DFT results

a-InGaZnO (In:Ga:Zn = 2:3:1), O atom (bonded to 2 Ga and 1 Zn; 3.35 Å from the defect) at interstitial H (charge -1; as H on metal; nearest metals Zn at 1.7 Å, Ga at 2.0 Å, In at 2.2 Å, In at 2.3 Å and Zn at 2.9 Å) by r2SCAN (remark: such values missed their lab check; a learned potential made the glass; usually not the lowest form at this charge) -> C_Q(¹⁷O) 4.68 MHz, η (EFG) 0.88